DFT results

Q: What does VASP (PBEsol, Makov-Payne) give for threefold-coordinated oxygen vacancy adjacent to Al in polar HfO$_2$ at Δμ(O) = −3.9 eV?
A: The relaxation energy E$_{rel}$ of the first electron is 1.03 eV, the effective correlation energy U_eff is 0.172 eV and the E$_{bind}$ is 1.19 eV.